Fe$_6$Co$_2$Pt$_3$Ni (space group Amm2) / WC / total magnetic moment per atom 1.76 Bohr magnetons per atom
Co3RuAg6Cu6 (space group Pm), +0.5% uniaxial strain along [100] / PBEsol / longest Ag bond length in the first coordination shell 2.815 Å / average transverse strain -0.166 %
PbTi$_2$SnO$_6$ (space group Amm2), uniaxial ε_[100] = -1.5%, ε$_⊥$ = 0 / HSE06 / average distance from each atom to its closest neighbor 1.954 Å / min. Pb–1NN distance 2.537 Å / longest Pb bond length in the first coordination shell 2.682 Å
La5Sb4As (space group Immm) / SevenNet-0 (machine-learned potential) / bulk modulus B$_0$ 51 GPa